When Sr2PtAu (space group No. 123) is calculated with PET-OMat-S (machine-learned potential) (remark: without LO-TO splitting), the highest Γ-point phonon frequency is 154 cm-1.

We ran r2SCAN on GdCuO2 (space group No. 194) (at 4.5 GPa) (remark: without LO-TO splitting) and found that its highest Γ-point phonon frequency is 756 cm-1.

When TiS (space group P63/mmc) (-1.6% biaxial strain in the (10-10) plane) is calculated with r2SCAN (remark: without LO-TO splitting), the highest Γ-point phonon frequency is 363 cm-1.

When RbLiBr2 (space group Immm) (+0.75% uniaxial strain along [100]) is calculated with PBEsol (remark: without LO-TO splitting), the highest Γ-point phonon frequency is 370 cm-1.

We ran PBEsol on Li2LaLuTe4 (space group No. 10) (remark: without LO-TO splitting) and found that its highest Γ-point phonon frequency is 230 cm-1.

When MgRuGa (space group No. 47) is calculated with LDA (remark: without LO-TO splitting), the highest Γ-point phonon frequency is 328 cm-1.

When Ba2VO4 (space group No. 139) (+1% biaxial strain in the (100) plane) is calculated with MACE-MPA-0 (machine-learned potential) (remark: without LO-TO splitting), the highest Γ-point phonon frequency is 444 cm-1.

When AuSi2P3 (space group No. 44) is calculated with PBEsol (remark: without LO-TO splitting), the highest Γ-point phonon frequency is 514 cm-1.